Calculated properties

* Cu3Te4 (space group C2/m): r²SCAN+rVV10 N_3d(E<sub>F</sub>) of Cu in states/(eV·Cu atom) 0.17, N_5s(E<sub>F</sub>) of Te in states/(eV·Te atom) 0.018, N_5p(E<sub>F</sub>) of Te in states/(eV·Te atom) 0.54
* BaIr<sub>2</sub>GaP (space group I4mm): r2SCAN plasma frequency 2.95 eV, rms band velocity at the Fermi level 5.98 ×10⁵ m/s, ρλ 34.4 ×10⁻¹⁶ Ω m², lowest plasma frequency ω<sub>p</sub> 2.55 eV, largest intraband plasma frequency 3.62 eV, resistivity–mean free path product along the best axis 24.9 ×10⁻¹⁶ Ω m²
* Pd4InAl3 (space group R3): r2SCAN zz component of the In electric-field-gradient tensor in its principal axis system -7.50 ×10²¹ V/m², indium electric field gradient (EFG) asymmetry parameter 0.00, magnitude of the In quadrupole coupling constant 140 MHz, highest pure quadrupole resonance frequency of indium 23.3 MHz, zz component of the Al electric-field-gradient tensor in its principal axis system -1.99 ×10²¹ V/m², aluminum electric field gradient (EFG) asymmetry parameter 0.26
* C<sub>11</sub>H<sub>20</sub>Cl<sub>3</sub>NO<sub>3</sub> (space group P2<sub>1</sub>): r²SCAN+rVV10 shortest H–O bond length 0.97 Å, shortest H–N bond length 1.04 Å, shortest C–H bond length 1.09 Å, shortest C–O bond length 1.24 Å, nearest-neighbour spacing d(C–C) 1.52 Å, shortest C–N bond length 1.52 Å